* Zr2Ni8AgGa (space group R3m), (0001) biaxial strain, ε = -1%: PBE strain perpendicular to the (0001) plane 0.823 %
* NiZnNI (space group R3m): PBE calculated density 6.186 g/cm3, mean nearest-neighbour distance 2.284 angstrom, unit cell dimension a 3.469 angstrom, c-axis lattice parameter 20.48 angstrom, Ni-site bond length averaged over the 3 nearest neighbours 2.398 angstrom
* ZnSe, 2D form: PBE conduction band minimum below the vacuum level 4.81 eV
* SiCO4 (space group P2_1): PBEsol V/N 10.7 Å3/atom
* MnCuP (space group Pnma): optB86b-vdW density of states within about 0.4 eV of the Fermi energy 0.506 states/eV per atom, degree of spin polarisation around E_F -32.94 %, maximum local spin moment 1.206 Bohr magnetons
* Li2AgAlN2 (space group Pmn2_1), at 12 gigapascals: GW (G0W0@PBE) (remark: doubtful: the step to a band edge, which was taken from another method's bands, may not hold here) theoretical direct gap E_g,dir 0.837 eV
* FePt3 (space group P4/mmm): PBEsol unit cell dimension a 3.866 angstrom, c-axis lattice parameter 3.825 angstrom, calculated density 18.62 g/cm3, mean nearest-neighbour distance 2.719 angstrom, smallest first-neighbour distance of platinum 2.719 angstrom, longest Pt bond length in the first coordination shell 2.734 angstrom [experiment: FePt3 (isoferroplatinum, Pm-3m): density 18.42 g/cm³ (calculated from X-ray cell)]
* W4S5Se3 (space group Cm), Cm ordering, 25% unlike pairs: r2SCAN (remark: doubtful: it includes the strain energy of another functional's geometry) total energy minus that of the Cm configuration in which 35% of pairs are unlike -1.167 meV per atom